Q: What does PBE+D3(BJ) give for a two-dimensional structure of trigonal TiS<sub>2</sub> [P-3m1] (3 layers) (remark: doubtful)?
A: The D(E) averaged from about 0.2 eV below to about 0.2 eV above E<sub>F</sub> is 0.143 states/eV per atom.

Q: What does DFT (r2SCAN) give for hexagonal ScAu<sub>3</sub>(0001) surface [P6<sub>3</sub>/mmc] (4.8 Å film) (remark: doubtful)?
A: The D(E) averaged from about 0.2 eV below to about 0.2 eV above E<sub>F</sub> is 0.369 states/eV per atom.

Q: What does rSCAN give for fcc Au(001) surface (8.2 Å film)?
A: The D(E) averaged from about 0.2 eV below to about 0.2 eV above E<sub>F</sub> is 0.260 states/eV per atom.

Task: estimate the DFT (LDA) result for Zr2NbCN2 [Imm2].
Answer: D(E) averaged from about 0.2 eV below to about 0.2 eV above E<sub>F</sub> 0.332 states/eV per atom